{"compound": "NiTiF₆", "space_group": "Fm-3m", "system": "in the unit cell of NiZrF₆", "method": "DFT (PBE)", "Hill-averaged shear modulus GH [GPa]": 27.26, "VRH-averaged elastic modulus E [GPa]": 68.19, "elastic constant C11 [GPa]": 95.23, "elastic constant C12 [GPa]": 20.83, "elastic constant C44 [GPa]": 22.09, "maximum atom-resolved spin moment [Bohr magnetons]": 1.751}
{"compound": "LiGa₂", "space_group": "P6/mmm", "method": "PET-MAD-S 1.6 (machine-learned potential)", "Hill-averaged shear modulus GH [GPa]": 27.07, "VRH-averaged elastic modulus E [GPa]": 68.62, "elastic constant C11 [GPa]": 132.7, "elastic constant C12 [GPa]": 37.69, "elastic constant C13 [GPa]": 24.84, "elastic constant C33 [GPa]": 52.07}
{"compound": "SnSiO₄", "space_group": "P2₁", "method": "rigid-ion Morse (force field)", "remark": "doubtful: it relaxed to a cell whose proportions differ from the given one's by over 8%", "Hill-averaged shear modulus GH [GPa]": 30.23, "VRH-averaged elastic modulus E [GPa]": 63.00, "polycrystalline Poisson's ratio ν (Hill average)": 0.042, "vL (polycrystal) [km s⁻¹]": 3.966, "polycrystalline transverse sound velocity [km s⁻¹]": 2.742, "ΘD (elastic) [K]": 364.1}
{"compound": "InAlAsSb", "space_group": "Pmm2", "system": "on the lattice of GaAlAsSb", "method": "MACE-MPA-0 (machine-learned potential)", "Hill-averaged shear modulus GH [GPa]": 21.72, "VRH-averaged elastic modulus E [GPa]": 60.01}
{"compound": "Ni₇Au", "space_group": "P4/mmm", "method": "SevenNet-l3i5 (machine-learned potential)", "Hill-averaged shear modulus GH [GPa]": 65.31, "VRH-averaged elastic modulus E [GPa]": 176.7, "elastic constant C11 [GPa]": 285.3, "elastic constant C12 [GPa]": 129.5, "elastic constant C13 [GPa]": 177.6, "elastic constant C33 [GPa]": 258.5}
{"compound": "TiPtSi", "space_group": "F-43m", "system": "in the unit cell of TiNiSi", "method": "DFT (PBE)", "Hill-averaged shear modulus GH [GPa]": 81.44, "VRH-averaged elastic modulus E [GPa]": 225.9, "elastic constant C11 [GPa]": 409.0, "elastic constant C12 [GPa]": 295.7, "elastic constant C44 [GPa]": 103.9}
{"compound": "hexagonal diamond Sn", "observed": "Sn (I41/amd): Young's modulus 44.3 GPa (298 K); Sn (tetragonal, I41/amd): shear modulus 20.4 GPa (polycrystal)", "method": "GFN1-xTB (tight binding)", "Hill-averaged shear modulus GH [GPa]": 21.09, "VRH-averaged elastic modulus E [GPa]": 56.40, "elastic constant C11 [GPa]": 89.04, "elastic constant C12 [GPa]": 47.33, "elastic constant C13 [GPa]": 37.47, "elastic constant C33 [GPa]": 97.37}
{"compound": "CoPt3Ni2Cu6", "space_group": "Pmm2", "method": "PET-OMat-S (machine-learned potential)", "Hill-averaged shear modulus GH [GPa]": 66.49, "VRH-averaged elastic modulus E [GPa]": 176.8}
{"compound": "diamond-cubic Si", "system": "P = 8 GPa", "observed": "Si (Fd-3m) at ambient pressure: C11 167.4 GPa (single crystal, 298 K); Si (cubic, Fd-3m) at ambient pressure: C12 63.9 GPa (single crystal, 298 K), C44 80 GPa; Si (diamond, Fd-3m) at ambient pressure: shear modulus 67 GPa (298 K, in the (111) plane), Young's modulus 169 GPa (298 K, in the (111) plane)", "method": "PET-MAD-S 1.6 (machine-learned potential)", "Hill-averaged shear modulus GH [GPa]": 57.82, "VRH-averaged elastic modulus E [GPa]": 150.3, "elastic constant C11 [GPa]": 179.2, "elastic constant C12 [GPa]": 98.33, "elastic constant C44 [GPa]": 73.46}
{"compound": "Zn5Se2Te3", "space_group": "Cm", "method": "PET-OMAD-S (machine-learned potential)", "Hill-averaged shear modulus GH [GPa]": 24.73, "VRH-averaged elastic modulus E [GPa]": 64.23}
{"compound": "Ru₄SiGe₃", "space_group": "R3", "system": "in the unit cell of Co₄SiGe₃", "method": "DFT (PBEsol)", "Hill-averaged shear modulus GH [GPa]": 172.5, "VRH-averaged elastic modulus E [GPa]": 461.1, "elastic constant C11 [GPa]": 715.6, "elastic constant C12 [GPa]": 353.9, "elastic constant C13 [GPa]": 345.3}
{"compound": "CsCl-type LaTe", "method": "PET-MAD-S 1.6 (machine-learned potential)", "Hill-averaged shear modulus GH [GPa]": 21.72, "VRH-averaged elastic modulus E [GPa]": 57.27, "total energy with respect to the NaCl-type structure [meV atom⁻¹]": 260.3, "polycrystalline Poisson's ratio ν (Hill average)": 0.319, "vL (polycrystal) [km s⁻¹]": 3.367, "polycrystalline transverse sound velocity [km s⁻¹]": 1.737}
{"compound": "CaMg₄Y", "space_group": "F-43m", "method": "MACE-MPA-0 (machine-learned potential)", "Hill-averaged shear modulus GH [GPa]": 23.61, "VRH-averaged elastic modulus E [GPa]": 57.94, "elastic constant C11 [GPa]": 62.61, "elastic constant C12 [GPa]": 21.75, "elastic constant C44 [GPa]": 26.01}
{"compound": "YSc₄GaN₆", "space_group": "Cmmm", "method": "DFT (PBEsol)", "Hill-averaged shear modulus GH [GPa]": 140.8, "VRH-averaged elastic modulus E [GPa]": 341.8, "polycrystalline Poisson's ratio ν (Hill average)": 0.214, "vL (polycrystal) [km s⁻¹]": 8.731, "polycrystalline transverse sound velocity [km s⁻¹]": 5.266, "ΘD (elastic) [K]": 767.6}
{"compound": "Mg₂Zn₃O₅", "space_group": "R3m", "method": "MACE-MPA-0 (machine-learned potential)", "Hill-averaged shear modulus GH [GPa]": 44.57, "VRH-averaged elastic modulus E [GPa]": 119.5, "elastic constant C11 [GPa]": 193.6, "elastic constant C12 [GPa]": 107.5, "elastic constant C13 [GPa]": 80.06, "elastic constant C33 [GPa]": 205.5}
{"compound": "NbSiC2", "space_group": "P3m1", "method": "PET-OMAD-S (machine-learned potential)", "Hill-averaged shear modulus GH [GPa]": 66.18, "VRH-averaged elastic modulus E [GPa]": 178.5, "elastic constant C11 [GPa]": 327.9, "elastic constant C12 [GPa]": 109.3, "elastic constant C13 [GPa]": 128.7, "elastic constant C33 [GPa]": 390.9}
{"compound": "In₂TeSe", "space_group": "R3m", "method": "PET-OMAD-S+D3(BJ) (machine-learned potential)", "Hill-averaged shear modulus GH [GPa]": 15.59, "VRH-averaged elastic modulus E [GPa]": 40.34, "elastic constant C11 [GPa]": 61.29, "elastic constant C12 [GPa]": 23.13, "elastic constant C13 [GPa]": 17.89, "elastic constant C33 [GPa]": 54.73}
{"compound": "Ca₂ScTaO₆", "space_group": "Pmm2", "method": "MACE-MPA-0 (machine-learned potential)", "Hill-averaged shear modulus GH [GPa]": 48.48, "VRH-averaged elastic modulus E [GPa]": 125.7, "polycrystalline Poisson's ratio ν (Hill average)": 0.296, "vL (polycrystal) [km s⁻¹]": 5.840, "polycrystalline transverse sound velocity [km s⁻¹]": 3.144, "ΘD (elastic) [K]": 437.6}
{"compound": "TaPtSi2", "space_group": "Pmn21", "method": "PET-MAD-S 1.6 (machine-learned potential)", "Hill-averaged shear modulus GH [GPa]": 42.66, "VRH-averaged elastic modulus E [GPa]": 117.6}
{"compound": "Zr₃Sn₃N₈", "space_group": "R3", "method": "MACE-MPA-0 (machine-learned potential)", "Hill-averaged shear modulus GH [GPa]": 23.89, "VRH-averaged elastic modulus E [GPa]": 66.14, "elastic constant C11 [GPa]": 138.0, "elastic constant C12 [GPa]": 79.66, "elastic constant C13 [GPa]": 69.48, "elastic constant C33 [GPa]": 145.7}
{"compound": "SnSi₃", "space_group": "P-4m2", "method": "DFT (PBEsol)", "Hill-averaged shear modulus GH [GPa]": 46.52, "VRH-averaged elastic modulus E [GPa]": 115.8, "elastic constant C11 [GPa]": 144.8, "elastic constant C12 [GPa]": 29.53, "elastic constant C13 [GPa]": 52.48, "elastic constant C33 [GPa]": 122.6}
{"compound": "Mg₄ZnO₅", "space_group": "Immm", "method": "SevenNet-l3i5+D3(BJ) (machine-learned potential)", "Hill-averaged shear modulus GH [GPa]": 98.84, "VRH-averaged elastic modulus E [GPa]": 244.8, "polycrystalline Poisson's ratio ν (Hill average)": 0.238, "vL (polycrystal) [km s⁻¹]": 8.215, "polycrystalline transverse sound velocity [km s⁻¹]": 4.814, "ΘD (elastic) [K]": 751.7}
{"compound": "AlAs", "space_group": "Pa-3", "observed": "AlAs (F-43m): shear modulus 42.4 GPa, Young's modulus 116 GPa", "method": "r2SCAN+D3(BJ)", "Hill-averaged shear modulus GH [GPa]": 51.21, "VRH-averaged elastic modulus E [GPa]": 125.6, "elastic constant C11 [GPa]": 141.8, "elastic constant C12 [GPa]": 43.95, "elastic constant C44 [GPa]": 52.80}
{"compound": "SnSi₂Ge₃", "space_group": "Imm2", "method": "GFN1-xTB (tight binding)", "Hill-averaged shear modulus GH [GPa]": 33.78, "VRH-averaged elastic modulus E [GPa]": 88.07}